HfW5N6 (space group P-31m, trigonal) by PBE -> mass per unit volume 15.63 g cm⁻³, average nearest-neighbor distance ⟨d_NN⟩ 2.199 Å, a-axis length 4.990 Å, c 5.820 Å, mean distance between the tungsten site and the 6 closest atoms 2.204 Å
ordered Hf0.5Ti0.5O2 (space group P-4m2, tetragonal) by PBE -> mass per unit volume 7.484 g cm⁻³, average nearest-neighbor distance ⟨d_NN⟩ 1.985 Å, a-axis length 3.504 Å, c 5.248 Å, mean distance between the titanium site and the 4 closest atoms 1.960 Å [experiment: Hf0.5Ti0.5O2 (Pbcn): density = 7.21 g/cm³]
AuGa3 (space group Pm-3n) by r²SCAN -> mass per unit volume 9.405 g cm⁻³, average nearest-neighbor distance ⟨d_NN⟩ 2.694 Å, a-axis length 5.234 Å, mean distance between the gallium site and the 14 closest atoms 3.042 Å
Ga4N2PAs (space group Imm2) by PBE+D3(BJ) -> mass per unit volume 4.286 g cm⁻³, average nearest-neighbor distance ⟨d_NN⟩ 2.114 Å, a-axis length 3.674 Å, unit cell dimension b 13.60 Å, c 6.404 Å, mean distance between the gallium site and the 3 closest atoms 2.128 Å
GeS2 (space group Ibam, orthorhombic) by r2SCAN+D3(BJ) -> mass per unit volume 2.930 g cm⁻³, average nearest-neighbor distance ⟨d_NN⟩ 2.227 Å, a-axis length 5.939 Å, unit cell dimension b 8.915 Å, c 5.855 Å, mean distance between the germanium site and the 4 closest atoms 2.227 Å [experiment: GeS2 (phase not stated): density = 3.01 g/cm³]
CsGeBrI2 (space group P4/mmm, tetragonal) by PBEsol -> mass per unit volume 4.736 g cm⁻³, average nearest-neighbor distance ⟨d_NN⟩ 3.069 Å, a-axis length 5.895 Å, c 5.441 Å, mean distance between the bromine site and the 2 closest atoms 2.721 Å
ZrSSe (space group P-3m1, trigonal) by r2SCAN+D3(BJ) -> mass per unit volume 4.650 g cm⁻³, average nearest-neighbor distance ⟨d_NN⟩ 2.626 Å, a-axis length 3.726 Å, c 12.02 Å, mean distance between the zirconium site and the 6 closest atoms 2.626 Å
Cu4Zn4AsP3 (space group P-43m, cubic), (001)-plane biaxial strain: -3% by PBE -> mass per unit volume 6.118 g cm⁻³, average nearest-neighbor distance ⟨d_NN⟩ 2.448 Å, shortest center-to-vertex distance in the Cu coordination polyhedron 2.431 Å, d_max from Cu to its first coordination shell 3.075 Å, relative change in the (001) interplanar spacing 3.819 %
InAl2BN4 (space group Pm, monoclinic) by PBE -> mass per unit volume 4.597 g cm⁻³, average nearest-neighbor distance ⟨d_NN⟩ 1.773 Å, a-axis length 5.073 Å, unit cell dimension b 3.108 Å, c 5.397 Å, cell angle beta (conventional cell) 90.37 degrees
MnZrO3 (space group R-3) by PBE -> mass per unit volume 5.182 g cm⁻³, average nearest-neighbor distance ⟨d_NN⟩ 2.069 Å, a-axis length 5.451 Å, c 14.51 Å, mean distance between the zirconium site and the 6 closest atoms 2.129 Å
h-BN (space group P6_3/mmc, hexagonal), initial symmetry P63/mmc by rev-vdW-DF2 -> mass per unit volume 2.291 g cm⁻³, average nearest-neighbor distance ⟨d_NN⟩ 1.450 Å, a-axis length 2.512 Å, c 6.585 Å, smallest separation between any boron atom and another atom 1.450 Å [experiment: density = 2.2 g/cm³ (hexagonal), a = 2.51, c = 6.69 Å (hexagonal, graphite type, 298 K)]
NbCl2I2 (space group Immm, orthorhombic) by r2SCAN+D3(BJ) -> mass per unit volume 4.590 g cm⁻³, average nearest-neighbor distance ⟨d_NN⟩ 2.527 Å, a-axis length 7.567 Å, unit cell dimension b 8.186 Å, c 9.757 Å, mean distance between the niobium site and the 2 closest atoms 2.322 Å